rev-vdW-DF2 run on OH-terminated α-cristobalite SiO₂(101) with 4.9 single Si-OH groups per nm², band of the bend of OH bonded to Si (mixed with the Si-O stretch of OH bonded to Si; motion of the slab's own bonds; the lower in wavenumber of 2 such; one mode per cell) at the reacting site after the step Y-O-H* + HfCl4 → Y-O-HfCl3* + HCl (earlier: YCp3 binds at O-H and loses Cp as CpH, then H2O replaces the grafted group's Cp with OH, releasing CpH (twice)), in-plane cell area of 1.6 nm² (remark: not checked against measurements; one OH had gained or lost an atom beforehand, which the equation doesn't show; the product may have lower forms; less sure, as it couples to atoms that were held) finished: IR intensity per cell from the dynamic dipole normal to the surface = 15 km/mol